Calculated properties

Task: estimate the r2SCAN with a full core hole result for an O atom (neighbours Ga at 1.87 Å (which has 5 O), Zn at 1.96 Å (4 O), In at 2.10 Å (5 O)) in a-InGaZnO4 (low density, 5.24 g/cc) (quenched structure 4, no defects, broadening of 1 eV, energy axis shifted so the ZnO peak matches experiment) (remark: not checked against measurements; a learned potential made the glass).
Answer: peak cross-section of the O K-edge absorption (1st of 3 peaks) 1.12 Mb, peak cross-section of the O K-edge absorption (2nd of 3 peaks) 0.76 Mb and peak cross-section of the O K-edge absorption (3rd of 3 peaks) 0.45 Mb